Simulation summary

With DFT (r2SCAN), we obtain for orthorhombic Co₂Ni₃Ir (space group Cmmm, orthorhombic) an abs(m_spin) on Co (SOC) of 2.09 μB, an abs(m_spin) on Ni (SOC) of 0.84 μB, an abs(m_spin) on Ir (SOC) of 0.83 μB and a net spin moment with SOC of 7.10 μB per formula unit.
Calculations on monoclinic BaFe(PO₄)F₂ (space group P2₁/c, monoclinic) with r2SCAN+U yield a principal EFG component Vzz at the Ba site of 7.21 ×10²¹ V/m², an electric field gradient asymmetry η at the barium nucleus of 0.75, a magnitude of e²qQ/h at the Ba site of 41.1 MHz, a maximum barium nuclear quadrupole resonance (NQR) frequency of 22.4 MHz, a principal EFG component Vzz at the P site of -2.24 ×10²¹ V/m² and an electric field gradient asymmetry η at the phosphorus nucleus of 0.73.